First-principles data

| formula | symmetry | method | remark | formation energy per atom [eV/atom] |
|---|---|---|---|---|
| HfPtS3Se | Cm | rVV10 | - | -0.93 |
| HfGeP | P4/nmm | PET-MAD-S 1.6 (machine-learned potential) | - | -0.81 |
| Sn2Pb3Si3 | R3m | LDA | doubtful: it includes the strain energy of another functional's geometry | 0.28 |
| BeAg2GeTe4 | I-42m | PBEsol | - | -0.06 |
| Sn2S3Se | P-3m1 | optPBE-vdW | - | -0.46 |
| SrAg2GaGe | I4mm | HSE06 | - | -0.32 |
| SnNbGe2 | Pmc2_1 | r²SCAN | - | 0.05 |
| TaNbCo | Fmmm | PBEsol | - | -0.23 |
| Ca2ZnO3 | Pnma | LDA | doubtful: it includes the strain energy of another functional's geometry | -2.89 |
| Ca4Mg2Te5S | C2/m | HSE06 | - | -1.59 |
| Ga4TeSeS2 | R3m | vdW-DF3-opt2 | - | -0.54 |
| Zr2SnS2Se4 | P3m1 | LDA | - | -1.10 |
| LiPd2Cu9 | P-3m1 | r²SCAN | - | -0.08 |
| NbWIrCu | Pmm2 | BEEF-vdW | - | -0.09 |
| HfCu3S4 | P-43m | SOGGA | - | -0.58 |
| MgGeP2O8 | C2/m | LDA | doubtful: it includes the strain energy of another functional's geometry | -2.50 |